Simulation summary

With PET-OMat-S (machine-learned potential), we obtain for tetragonal Pd5Co3 (space group P4/mmm, no. 123) (+3% (001) biaxial strain) an atomic volume of 14 A^3/atom.
Calculations on tetragonal WNa4O5 (space group I4, no. 79) with HSE06 yield an atomic volume of 13 A^3/atom.